Simulation summary

- Li26YAu27 [Pm-3m]: r2SCAN meta-GGA enthalpy of formation -0.54 eV per atom
- Cu6GaGe [R-3m]: RPBE (remark: relaxed again to a volume 8% larger than its try's) energy of hydrogen adsorption with the revised Perdew–Burke–Ernzerhof (RPBE) functional -0.12 eV, energy of sulfur adsorption with the revised Perdew–Burke–Ernzerhof (RPBE) functional -0.99 eV, difference in energy of adsorption (H minus S) at the GGA-RPBE level 0.87 eV
- CaSnN2 (calcium tin nitride) [R-3m]: r2SCAN meta-GGA cell volume per atom 13.1 Å³ per atom
- Cs3Nb9Sb7 [Amm2]: r²SCAN+rVV10, for its lowest face γs 0.11 J m-2, Φ 2.03 eV
- intermetallic La2MgPd2 [P4/mbm]: r²SCAN+rVV10 enthalpy of formation -0.71 eV per atom
- Mo3Zn2N (molybdenum zinc nitride) [P4_132], (1 1 0) facet: r2SCAN meta-GGA WF 4.40 eV
- As2CsGe2Rh2Ru2Sr [P-4m2]: r2SCAN meta-GGA B0 63 GPa
- B2N2SnZr4(0001) surface [P-6m2]: r2SCAN meta-GGA WF 4.90 eV
- KGa3O5 [P212121]: r2SCAN meta-GGA shear modulus μ 33 GPa, Young's modulus E 88 GPa
- LiCdSiO3(OH) [P21]: HSE06 hybrid DFT theoretical minimum direct energy gap 5.12 eV
- Ba7BiCu4Ir4O24 [P1]: r²SCAN+U cell volume per atom 13.4 Å³ per atom
- ILaTe [Pnma]: r²SCAN+rVV10 total magnetic moment per atom 0.00 μB/atom
- V17Si40 [C2]: r2SCAN meta-GGA (remark: the magnetic order is undecided) total magnetic moment per atom 0.03 μB/atom
- Mg30SnTe32 (magnesium tin telluride) [P-43m]: r²SCAN+rVV10 enthalpy of formation -0.95 eV per atom
- Bi7Cu7NaO8RuSe8 [Pm]: HSEsol volumetric mass density 8.45 g cm⁻³, energy relative to the most stable decomposition products 51 meV/atom
- CrVO4-type InO4P [Cmcm]: r2SCAN meta-GGA stabilisation energy of the self-trapped hole relative to the delocalised hole 0.64 eV, hole polaron level above the VBM 1.99 eV
- CsAgI2 (cesium silver iodide) [Pcca]: r²SCAN+rVV10 total magnetic moment per atom 0.00 μB/atom
- B8FMg2Sc6 [P-3m1]: r2SCAN meta-GGA cell volume per atom 12.7 Å³ per atom
- Ruddlesden–Popper O10Sr4Ti3: HSE06 hybrid DFT theoretical minimum direct energy gap 3.73 eV, volumetric mass density 5.10 g cm⁻³, energy relative to the most stable decomposition products -1 meV/atom
- Cd10GdNaO8S4 [P1]: HSEsol enthalpy of formation -1.14 eV per atom
- YPd4AuHg [Cmmm], (010) surface: r2SCAN meta-GGA surface energy γ 0.50 J m-2
- Ni10Cu2Zn4N3 (nickel copper zinc nitride) [I4/mmm]: r2SCAN meta-GGA total magnetic moment per atom 0.00 μB/atom
- CsGaTe2 (cesium gallium telluride) [I4/mcm]: r²SCAN+rVV10 theoretical E_gap 1.24 eV
- intermetallic Ti2W [P-3m1], no spin: r2SCAN meta-GGA volumetric mass density 9.50 g cm⁻³, N(EF) 1.371 per eV per atom